OH,H-co-terminated Si(100)-(2×1), one OH and one H per dimer, with same-side placement of every OH in the row, etch step (*Si)2(*SiH)Si(OH) + HCl(g) → (*Si)2(*SiH)SiCl + H2O(g) (HCl replacing OH), 1.18 nm² supercell by HSE06-D3(BJ)//r²SCAN+rVV10 (remark: not checked against measurements) => pre-reaction adsorption energy, negative for a bound state -0.52 eV, reaction energy ΔE = E(separated products) − E(separated reactants) -0.29 eV, ΔE_rxn (separated reactants → adsorbed products, before desorption) -0.73 eV, desorption energy (E_des) of the gas-phase product 0.43 eV
AlH3I adsorbed on Mo(110) by RPBE//rev-vdW-DF2 (remark: the same calculation in rev-vdW-DF2 missed its lab check; some starts fell apart, so it may be short-lived) => E_form (ref. Al(s), HI(g), H2(g)) -2.79 eV
SiO2 (amorphous), one NO molecule, closest guest–host pair N···O at 2.47 Å, in one cell's bottleneck, bounded by a ring of 8 Si plus 8 O and centred 2.04 Å from the nearest atom of the glass without the guest by rev-vdW-DF2 on r²SCAN+rVV10 geometries (remark: not checked against measurements; a learned potential made the glass; the search can miss sites where the gas takes an electron or reacts) => permeation activation energy EP (maximum along the most favorable pathway through the glass, measured from the free gas) 0.77 eV, bottleneck energy of the easiest diffusion path through the glass, relative to the most stable site 1.10 eV
clean W(110), reaction Hf(MeCp)2Me(OMe) → C14H19HfO* + H* (by C-H scission; Hf(MeCp)2Me(OMe) = methoxo(methyl)bis(methylcyclopentadienyl)hafnium) at a full inhibitor layer of ethanol (bound by EtOH → C2H5O* + ½ H2; 6.7 per nm²), surface cell area 1.48 nm² by optB88-vdW//r²SCAN+rVV10 (remark: not checked against measurements; an unconfirmed saddle; its electronic state is in doubt; the inhibitors move aside, over an unknown barrier) => apparent activation energy relative to the separated reactants 2.11 eV, activation energy Ea referenced to the adsorbed state 3.07 eV, transition-state energy difference between the inhibited and uninhibited surfaces (inhibited − uninhibited, each at its best site) 4.35 eV
amorphous InGaZnO4 cooled from the melt at 3 K/ps, O atom (bonded to 1 In, 1 Ga and 1 Zn; 3.28 Å from the defect) at interstitial H (charge -1; as H on metal; nearest metals In at 1.8 Å, Ga at 1.9 Å, Ga at 2.5 Å, Ga at 2.8 Å and In at 3.8 Å) by LAK on r²SCAN geometries (remark: such values missed their lab check; a learned potential made the glass; usually not the lowest form at this charge; includes a lasting rearrangement of the glass) => oxygen-17 quadrupolar coupling C_Q 4.38 MHz
diamond-cubic Ge [Fd-3m], C-N pair (C_Ge–N_Ge), at the experimental lattice parameters, charge state -1 by r²SCAN => average partial charge from Bader analysis of 3 germanium atoms 2.8 Å away from the defect center 0.51 e, average partial charge from Bader analysis of 3 germanium atoms 2.9 Å away from the defect center 0.45 e, average partial charge from Bader analysis of 2 germanium atoms 4.0 Å away from the defect center -0.01 e, average partial charge from Bader analysis of 3 germanium atoms 5.0 Å away from the defect center -0.02 e, average partial charge from Bader analysis of 3 germanium atoms 5.1 Å away from the defect center -0.01 e, average partial charge from Bader analysis of 2 germanium atoms 5.9 Å away from the defect center -0.01 e
Hf(CH3NCH2)(ads) → Hf(ads) + CH3NCH2(ads) on HfN(100) with mixed Hf/N termination by rev-vdW-DF2 (remark: this method missed its lab check; the program warned about an electronic state) => energy barrier for the surface reaction from the adsorbed initial state 1.67 eV
amorphous phase of In-Ga-Zn-O with 4:1:1 cation stoichiometry, O atom (bonded to 3 In and 1 Zn; 2.56 Å from the defect) at interstitial H (charge -1; as a hydroxyl; nearest metals Ga at 2.3 Å, In at 2.4 Å, In at 2.6 Å, Zn at 2.7 Å and In at 2.7 Å) by r²SCAN (remark: not checked against measurements; a learned potential made the glass; metals trap two of the electrons, and in HSE06 such forms are almost never as stable as charge +1; without the cell's charged background, about 0.2 eV higher per unit of positive charge; with the core hole its sign may differ) => initial-state chemical shift of the O 1s binding energy from its mean in the defect-free film -0.36 eV, initial-state O 1s core-level binding energy shift relative to the same atom in the defect-free structure -0.26 eV